DFT results

Ruddlesden–Popper Sr4Ti3O10, interstitial beryllium atom (Be_i) / DFT (r2SCAN) / relaxation volume of one Be interstitial: 13.6 Å³ / change in total magnetization of the cell upon insertion of one Be atom: 0.00 Bohr magnetons
Fe3AlSi2 in P4/mmm, No. 123, interstitial beryllium atom (Be_i) / DFT (r2SCAN) / relaxation volume of one Be interstitial: 19.9 Å³ / change in total magnetization of the cell upon insertion of one Be atom: 4.15 Bohr magnetons
BaNiGe in Pnma, No. 62, interstitial beryllium atom (Be_i) / DFT (r2SCAN) (remark: with one Ni atom pushed out of its site) / relaxation volume of one Be interstitial: 4.6 Å³
La3Ni4P4O2 in I4/mmm, No. 139, interstitial beryllium atom (Be_i) / DFT (r2SCAN) / relaxation volume of one Be interstitial: 16.9 Å³ / change in total magnetization of the cell upon insertion of one Be atom: 0.00 Bohr magnetons
ordered NiGe0.5Si0.5 in P21/m, No. 11, interstitial beryllium atom (Be_i) / DFT (r2SCAN) / relaxation volume of one Be interstitial: 8.8 Å³ / change in total magnetization of the cell upon insertion of one Be atom: 0.00 Bohr magnetons
ordered In0.75Al0.25N in Cm, No. 8, interstitial beryllium atom (Be_i) / DFT (r2SCAN) / relaxation volume of one Be interstitial: 12.7 Å³ / change in total magnetization of the cell upon insertion of one Be atom: 0.00 Bohr magnetons
Ni5Si2 in Cccm, No. 66, interstitial beryllium atom (Be_i) / DFT (r2SCAN) / relaxation volume of one Be interstitial: 7.8 Å³ / change in total magnetization of the cell upon insertion of one Be atom: 0.00 Bohr magnetons
Ta3Al2N in P4132, No. 213, interstitial beryllium atom (Be_i) / DFT (r2SCAN) (remark: with one N atom pushed out of its site) / relaxation volume of one Be interstitial: 13.8 Å³